DFT results

* Bi2TeI (space group R-3m): rev-vdW-DF2 magnetization M 0.0 μB per atom
* Mn4Si (space group I4/m): DFT (r2SCAN) magnetization M 0.0 μB per atom